First-principles data

Crystal & Symmetry & System & Functional & Remark & (0001) out-of-plane strain [%] \\
\hline
AlGa2In3P6 & P3m1, No. 156 & -1.2% equibiaxial strain in (0001) & PBEsol & - & 0.675 \\
FeBi2ScO6 & R3, No. 146 & -1.2% equibiaxial strain in (0001) & PBEsol & - & 1.125 \\
WTaS2Se2 & P3m1, No. 156 & +1.5% equibiaxial strain in (0001) & PBE+D3(BJ) & - & -0.398 \\
Cr4Mo4CN7 & P3m1, No. 156 & +0.8% equibiaxial strain in (0001) & PBE & doubtful & -0.404 \\
SiGe & P3m1, No. 156 & +3.6% equibiaxial strain in (0001) & PBEsol & - & -1.473 \\
AgLi2HF2 & P-3m1, No. 164 & -3% equibiaxial strain in (0001) & PBEsol & - & 1.456 \\
Nb5Ta3N8 & P3m1, No. 156 & -3% equibiaxial strain in (0001) & r²SCAN & - & 1.137 \\
Al2TaTi & P3m1, No. 156 & -2.4% equibiaxial strain in (0001) & PBE & - & 1.442 \\
Zn2PCl & P3m1, No. 156 & -1.2% equibiaxial strain in (0001) & PBE+D3(BJ) & - & 0.627 \\
Ni3Sb & P63/mmc, No. 194 & +1.5% equibiaxial strain in (0001) & PBEsol & - & -1.424 \\
WSeTe & P3m1, No. 156 & -2.4% equibiaxial strain in (0001) & rev-vdW-DF2 & - & 1.173 \\
Na3Cl2I & P-3m1 & +0.8% biaxial strain in the (0001) plane & PBE & - & -0.660 \\
Au2AgSn & P-6m2 & +2% biaxial strain in the (0001) plane & LDA & - & -2.733 \\
Mg3Hg2S4Se & R3m, No. 160 & -1% equibiaxial strain in (0001) & PBEsol & - & 1.017 \\
AlIn3O6 & R3, No. 146 & +1.6% equibiaxial strain in (0001) & PBEsol & - & -1.440 \\
NaCrSe2 & R-3m & +3% biaxial strain in the (0001) plane & r²SCAN & - & -2.169 \\
GaCuSe2 & P63/mmc, No. 194 & +3% equibiaxial strain in (0001) & PBEsol & - & -1.042 \\
CuK5Se3 & P-62m, No. 189 & -0.75% equibiaxial strain in (0001) & PBEsol & - & 0.040 \\
Hf3TiC3N & R3m, No. 160 & +0.5% equibiaxial strain in (0001) & PBEsol & - & -0.263 \\
HfSiO4 & R-3m, No. 166 & -1.5% equibiaxial strain in (0001) & PBE & - & 1.786 \\
MgCdZn2S4 & P3m1 & -1.5% biaxial strain in the (0001) plane & r²SCAN & - & 1.085 \\
A-type Lu2O3 & P-3m1 & +0.75% biaxial strain in the (0001) plane & PBEsol & - & -0.832 \\
Zr2CSn MAX phase & - & +1.5% equibiaxial strain in (0001) & r²SCAN & - & -0.965 \\
MoWS4 & P-3m1, No. 164 & +1% equibiaxial strain in (0001) & PBE+D3(BJ) & - & -0.324 \\
ScInZn4O7 & P63/mmc, No. 194 & +1% equibiaxial strain in (0001) & r²SCAN & - & -0.772 \\
FePtNi & P3m1 & +2% biaxial strain in the (0001) plane & PBEsol & - & -1.357 \\
Ga2InScO6 & R3, No. 146 & +3% equibiaxial strain in (0001) & PBE & - & -2.327 \\
MgZnO2 & R3m & -3% biaxial strain in the (0001) plane & PBE & - & 2.099 \\
Ga7P4As3 & R3, No. 146 & -0.5% equibiaxial strain in (0001) & PBEsol & - & 0.227 \\
InPdAg2Au & R3m, No. 160 & -3.6% equibiaxial strain in (0001) & r²SCAN & - & 4.001 \\
hexagonal La2O3 & P-3m1 & +0.8% biaxial strain in the (0001) plane & r²SCAN & - & -1.027 \\
PbGeP2 & P3m1, No. 156 & -3.6% equibiaxial strain in (0001) & r²SCAN+D3(BJ) & - & 1.050 \\